| Crystal | Space group | Case | Functional | Remark | Result |
|---|---|---|---|---|---|
| H-type lanthanum disilicate | - | F_O, lattice site 2i, frac. coords [0.06, 0.98, 0.15] | r2SCAN with HSE06 band edges | further charges may be stable | transition level (+1/-1) above E_v 4.95 eV; transition level (+1/-1) below E_c 1.89 eV |
| scandium oxychloride | Pmmn, #59 | Ni_Sc | r2SCAN+rVV10 with HSE06 band edges | further charges may be stable | donor level (+1/0) above E_v 1.32 eV; donor level (+1/0) below E_c 4.68 eV; acceptor level (0/-1) above E_v 1.73 eV; acceptor level (0/-1) below E_c 4.27 eV; double acceptor level (-1/-2) above E_v 5.20 eV; double acceptor level (-1/-2) below E_c 0.80 eV |
| AlGeS3Tl | P21/m, #11 | Ge_Al | r2SCAN with HSE06 band edges | further charges may be stable | transition level (+1/-1) above E_v 0.20 eV; transition level (+1/-1) below E_c 0.91 eV |
| strontium calcium silicide SrCaSi | Pnma, #62 | P_Si | r2SCAN with HSE06 band edges | further charges may be stable | donor level (+1/0) above E_v 0.85 eV; donor level (+1/0) below E_c 0.01 eV |
| Cu4Zr7S16 | R3m | Mg on Cu's site, site 3a at 0 0 0.29 | r2SCAN with HSE06 band edges | Its formation energy is below zero at every Fermi level, so either the crystal takes up this defect in bulk, or a competing phase that would limit it isn't listed | donor level (+1/0) above E_v 1.08 eV; donor level (+1/0) below E_c 0.01 eV |
| CaAl2Si2-type BaCd2As2 | P-3m1 | interstitial H | r2SCAN+rVV10 with HSE06 band edges | - | transition level (+1/-1) above E_v 0.54 eV; transition level (+1/-1) below E_c 0.45 eV |
| Mg2InSbN4 | Pmn21 | Sn on In's site | DD-RSH-CAM | - | donor level (+1/0) above E_v 2.67 eV; donor level (+1/0) below E_c 0.03 eV |
| cesium sodium erbium chloride Cs2NaErCl6 | Fm-3m, #225 | Ba_Cs | DFT-HSE06 | further charges may be stable; 4f levels left out | donor level (+1/0) above E_v 6.08 eV; donor level (+1/0) below E_c 0.64 eV |